Simulation summary

La4Mo2O11 (P42/n) / r2SCAN+U / mean Bader basin volume (La) 18.1 Å³ / mean Bader basin volume (Mo) 9.2 Å³ / mean Bader basin volume (O) 13.5 Å³
CaMgPd4Sn2 (R-3m, rhombohedral) / r²SCAN / mean Bader basin volume (Ca) 12.8 Å³ / mean Bader basin volume (Mg) 5.4 Å³ / mean Bader basin volume (Pd) 21.8 Å³ / mean Bader basin volume (Sn) 20.7 Å³
Am6HfO12 (R-3, rhombohedral) / r²SCAN / mean Bader basin volume (Am) 17.1 Å³ / mean Bader basin volume (Hf) 10.3 Å³ / mean Bader basin volume (O) 13.7 Å³
Y3Pt3Si2 (Pnma, orthorhombic) / r²SCAN / mean Bader basin volume (Y) 15.3 Å³ / mean Bader basin volume (Pt) 27.5 Å³ / mean Bader basin volume (Si) 15.0 Å³
Sc4CoPt3 (Pmmm) / r²SCAN / mean Bader basin volume (Sc) 10.3 Å³ / mean Bader basin volume (Co) 20.0 Å³ / mean Bader basin volume (Pt) 25.7 Å³
CaPt4B (P6/mmm, hexagonal) / r²SCAN / mean Bader basin volume (Ca) 13.0 Å³ / mean Bader basin volume (Pt) 19.5 Å³ / mean Bader basin volume (B) 6.1 Å³
Ba3YNb2O9 (P-3m1, trigonal) / r²SCAN / mean Bader basin volume (Ba) 22.5 Å³ / mean Bader basin volume (Y) 11.8 Å³ / mean Bader basin volume (Nb) 9.4 Å³ / mean Bader basin volume (O) 13.6 Å³
TiNb5C5 (C2/m, monoclinic) / r²SCAN / mean Bader basin volume (Ti) 8.0 Å³ / mean Bader basin volume (Nb) 12.8 Å³ / mean Bader basin volume (C) 11.8 Å³